Simulation summary

Te<sub>I</sub> in Sr<sub>3</sub>SbI<sub>3</sub> [#214] was studied in the study of a defect (r2SCAN, along one configuration coordinate), where its acceptor-related photoluminescence bandwidth (room temperature) equals 0.35 eV and its defect Huang-Rhys factor S equals 29.2.

Within the study of a defect (r2SCAN, along one configuration coordinate), Zn on In's site in CsInS2 [C2/c] is found to have an acceptor-related photoluminescence bandwidth (room temperature) of 0.58 eV and a defect Huang-Rhys factor S of 48.4.

Within the study of a defect (r2SCAN, along one configuration coordinate), Zr<sub>Nb</sub> in sulvanite copper niobium sulfide is found to have an acceptor-related photoluminescence bandwidth (room temperature) of 0.08 eV.

N<sub>O</sub> in LaAu<sub>3</sub>O<sub>6</sub> (lanthanum gold oxide) [#11] was studied in the study of a defect (r2SCAN, along one configuration coordinate), where its acceptor-related photoluminescence bandwidth (room temperature) equals 0.36 eV and its defect Huang-Rhys factor S equals 7.1.

Within r²SCAN, P on S's site in Na2Li2Zn3S5 [R3m] is found to have an acceptor-related photoluminescence bandwidth (room temperature) of 0.39 eV.

Within the study of a defect (r2SCAN, along one configuration coordinate), Ni<sub>Cu</sub> in Li<sub>5</sub>CuS<sub>3</sub> (lithium copper sulfide) [#44] is found to have an acceptor-related photoluminescence bandwidth (room temperature) of 0.38 eV and a defect Huang-Rhys factor S of 7.7.

Co<sub>Ni</sub> in Zn<sub>2</sub>Ni<sub>3</sub>O<sub>8</sub> (zinc nickel oxide) [#12] was studied in the study of a defect (r2SCAN, along one configuration coordinate), where its acceptor-related photoluminescence bandwidth (room temperature) equals 0.18 eV.

As<sub>Se</sub> in Al<sub>2</sub>BeZn<sub>5</sub>Cu<sub>2</sub>Se<sub>4</sub>S<sub>6</sub> [#21] was studied in the study of a defect (r2SCAN, along one configuration coordinate), where its acceptor-related photoluminescence bandwidth (room temperature) equals 0.30 eV and its defect Huang-Rhys factor S equals 8.7.

P<sub>S</sub> in Be<sub>2</sub>SeS [#33] was studied in the study of a defect (r2SCAN, along one configuration coordinate), where its acceptor-related photoluminescence bandwidth (room temperature) equals 0.42 eV and its defect Huang-Rhys factor S equals 6.4.

P<sub>S</sub> in ZnBeS<sub>2</sub> (zinc beryllium sulfide) [#26] was studied in the study of a defect (r2SCAN+rVV10, along one configuration coordinate), where its acceptor-related photoluminescence bandwidth (room temperature) equals 0.36 eV and its defect Huang-Rhys factor S equals 7.6.

Within the study of a defect (r2SCAN, along one configuration coordinate), Ni<sub>Cu</sub> in LiCuAl<sub>2</sub>S<sub>4</sub> (lithium copper aluminum sulfide) [#82] is found to have an acceptor-related photoluminescence bandwidth (room temperature) of 0.31 eV and a defect Huang-Rhys factor S of 6.0.

P<sub>S</sub> in W<sub>4</sub>Zr<sub>3</sub>Hf<sub>3</sub>N<sub>6</sub>S<sub>8</sub>Br<sub>4</sub>F<sub>2</sub> [#143] was studied in the study of a defect (r2SCAN+rVV10, along one configuration coordinate), where its acceptor-related photoluminescence bandwidth (room temperature) equals 0.19 eV.